First-principles data

| formula | space group | expt. | method | result |
|---|---|---|---|---|
| orthorhombic Sr8Pd23NbO32 | Imm2, no. 44 | - | r2SCAN | calculated density 7.72 g/cm^3; signed distance to the hull of all other phases (positive above) 71 meV per atom; cohesive energy (E_coh) 4.58 eV/atom; Fermi-level density of states 0.18 per eV per atom |
| hexagonal Sr2Mg3Al | P6_3/mmc, no. 194 | - | r2SCAN | calculated density 2.62 g/cm^3; signed distance to the hull of all other phases (positive above) 20 meV per atom; cohesive energy (E_coh) 2.19 eV/atom; Fermi-level density of states 0.59 per eV per atom |
| Nb2C | Pnma | Nb2C (hexagonal, P63/mmc): cohesive energy 8.1 eV per atom (atomization energy from thermochemical data at 298 K); Nb2C (phase not stated): density 7.83 g/cm³ | r2SCAN | calculated density 7.78 g/cm^3; signed distance to the hull of all other phases (positive above) -65 meV per atom; cohesive energy (E_coh) 7.40 eV/atom; Fermi-level density of states 0.20 per eV per atom |
| orthorhombic ScMoB4 | Immm, no. 71 | - | r2SCAN | calculated density 5.59 g/cm^3; signed distance to the hull of all other phases (positive above) 35 meV per atom; cohesive energy (E_coh) 6.48 eV/atom; Fermi-level density of states 0.31 per eV per atom |
| cubic zirconium orthogermanate | F-43m, no. 216 | - | r2SCAN | calculated density 2.47 g/cm^3; signed distance to the hull of all other phases (positive above) 238 meV per atom; cohesive energy (E_coh) 6.05 eV/atom |
| monoclinic MoO(PO4) | Cc, no. 9 | MoO(PO4) (P4/n): density 4.19 g/cm³ (single crystal, X-ray density, X-ray diffraction) | r2SCAN+U | calculated density 3.96 g/cm^3; signed distance to the hull of all other phases (positive above) 6 meV per atom |
| monoclinic Ta3MoS8 | Cm, no. 8 | - | r2SCAN+rVV10 | calculated density 6.47 g/cm^3; signed distance to the hull of all other phases (positive above) 7 meV per atom; cohesive energy (E_coh) 5.79 eV/atom; Fermi-level density of states 0.23 per eV per atom |
| orthorhombic Fe10OF19 | Amm2, no. 38 | - | r2SCAN+U+rVV10 | calculated density 4.33 g/cm^3; signed distance to the hull of all other phases (positive above) 10 meV per atom |
| MnAl31 | Pm-3m | - | r2SCAN | calculated density 2.90 g/cm^3; signed distance to the hull of all other phases (positive above) 8 meV per atom; Fermi-level density of states 0.41 per eV per atom |
| tetragonal ZnIn2SnAs4 | I-42m, no. 121 | - | r2SCAN+rVV10 | calculated density 5.58 g/cm^3; signed distance to the hull of all other phases (positive above) 6 meV per atom; cohesive energy (E_coh) 3.13 eV/atom |
| rhombohedral Dy4Cu3Ga | R-3m, no. 166 | - | r2SCAN | calculated density 9.04 g/cm^3; signed distance to the hull of all other phases (positive above) 31 meV per atom; Fermi-level density of states 0.55 per eV per atom |
| zinc-blende gallium monophosphide | F-43m, no. 216 | density 4.14 g/cm³ (zincblende, 300 K) | r2SCAN | calculated density 4.13 g/cm^3; signed distance to the hull of all other phases (positive above) -465 meV per atom |
| Pu2Ni2Sn | P4/mbm | - | r2SCAN | calculated density 12.13 g/cm^3; signed distance to the hull of all other phases (positive above) 33 meV per atom; cohesive energy (E_coh) 4.21 eV/atom; Fermi-level density of states 1.31 per eV per atom |
| RbAsF6 | R-3 | - | r2SCAN+rVV10 | calculated density 3.98 g/cm^3; signed distance to the hull of all other phases (positive above) -267 meV per atom; cohesive energy (E_coh) 3.85 eV/atom |
| Bi3AsTe6 | R3m | - | r2SCAN | calculated density 7.03 g/cm^3; signed distance to the hull of all other phases (positive above) 25 meV per atom; cohesive energy (E_coh) 2.51 eV/atom |
| Sr7MgMn4Fe4O24 | R3m | - | r2SCAN | calculated density 5.52 g/cm^3; signed distance to the hull of all other phases (positive above) 74 meV per atom; cohesive energy (E_coh) 5.21 eV/atom; Fermi-level density of states 0.07 per eV per atom |
| triclinic Ba8Sr7Bi8MgIn8O48 | P1, no. 1 | - | B3LYP | calculated density 7.03 g/cm^3; signed distance to the hull of all other phases (positive above) 28 meV per atom |
| C4H6ON2S2 | P-1 | - | r2SCAN+rVV10 | calculated density 1.62 g/cm^3; signed distance to the hull of all other phases (positive above) 266 meV per atom; cohesive energy (E_coh) 4.34 eV/atom |
| β-TaON | P21/c | - | r2SCAN+rVV10 | calculated density 11.02 g/cm^3; signed distance to the hull of all other phases (positive above) -81 meV per atom; cohesive energy (E_coh) 7.57 eV/atom |
| YScIr3Al | R3m | - | r2SCAN | calculated density 11.91 g/cm^3; signed distance to the hull of all other phases (positive above) 63 meV per atom; cohesive energy (E_coh) 6.50 eV/atom; Fermi-level density of states 0.50 per eV per atom |
| monoclinic Cu2AlS3 | Cc, no. 9 | - | r2SCAN+rVV10 | calculated density 3.87 g/cm^3; signed distance to the hull of all other phases (positive above) 4 meV per atom; cohesive energy (E_coh) 4.28 eV/atom; Fermi-level density of states 0.55 per eV per atom |
| tetragonal Cu2MgSnTe4 | I-42m, no. 121 | - | r2SCAN+rVV10 | calculated density 5.49 g/cm^3; signed distance to the hull of all other phases (positive above) 28 meV per atom; cohesive energy (E_coh) 3.30 eV/atom |
| AuCu3-type LaPd3 | - | - | r2SCAN | calculated density 10.26 g/cm^3; signed distance to the hull of all other phases (positive above) -59 meV per atom; cohesive energy (E_coh) 4.88 eV/atom; Fermi-level density of states 0.23 per eV per atom |
| MgZnGe | Pnma | - | r2SCAN | calculated density 5.10 g/cm^3; signed distance to the hull of all other phases (positive above) 35 meV per atom; cohesive energy (E_coh) 2.50 eV/atom; Fermi-level density of states 0.19 per eV per atom |
| cubic MnNb31N32 | Pm-3m, no. 221 | - | r2SCAN | calculated density 8.24 g/cm^3; signed distance to the hull of all other phases (positive above) 245 meV per atom; cohesive energy (E_coh) 6.62 eV/atom; Fermi-level density of states 0.49 per eV per atom |
| monoclinic Ta18AgGe11 | C2, no. 5 | - | r2SCAN | calculated density 13.91 g/cm^3; signed distance to the hull of all other phases (positive above) 116 meV per atom; cohesive energy (E_coh) 6.58 eV/atom; Fermi-level density of states 0.48 per eV per atom |
| monoclinic Ca7Ag16BSe16 | Cm, no. 8 | - | HSEsol | calculated density 6.07 g/cm^3; signed distance to the hull of all other phases (positive above) 79 meV per atom |
| triclinic Li7W5O16 | P1, no. 1 | - | r2SCAN+U+rVV10 | calculated density 7.05 g/cm^3; signed distance to the hull of all other phases (positive above) 53 meV per atom |
| monoclinic Ta(NS2)8(AsF6)7F6 | C2/m, no. 12 | - | rev-vdW-DF2 | calculated density 2.90 g/cm^3; signed distance to the hull of all other phases (positive above) 64 meV per atom |
| tetragonal ScZrN2 | P4/mmm, no. 123 | - | r2SCAN | calculated density 5.83 g/cm^3; signed distance to the hull of all other phases (positive above) -7 meV per atom; cohesive energy (E_coh) 6.92 eV/atom; Fermi-level density of states 0.21 per eV per atom |
| Mg2OS | Pmmn | - | r2SCAN | calculated density 2.90 g/cm^3; signed distance to the hull of all other phases (positive above) 68 meV per atom; cohesive energy (E_coh) 4.56 eV/atom |
| triclinic ordered Hf0.25Zr0.75O2 | P1, no. 1 | - | r2SCAN | calculated density 6.84 g/cm^3; signed distance to the hull of all other phases (positive above) 0 meV per atom; cohesive energy (E_coh) 7.60 eV/atom |